First-principles data

| compound | system | theory | remark | work function of the adsorbate-covered surface at 0.9 per nm² [eV] | average Bader charge per adsorbate at a coverage of 0.9 nm⁻² [e] | work function of the adsorbate-covered surface at 1.9 per nm² [eV] | average Bader charge per adsorbate at a coverage of 1.9 nm⁻² [e] | work function of the adsorbate-covered surface at 2.8 per nm² [eV] | average Bader charge per adsorbate at a coverage of 2.8 nm⁻² [e] |
|---|---|---|---|---|---|---|---|---|---|
| an adlayer of atomic I on Si-terminated hexagonal MoSi2(10-11) | 1.07 nm² cell | rev-vdW-DF2 | the surface itself rearranges | 4.85 | -0.37 | 4.66 | -0.38 | 4.54 | -0.38 |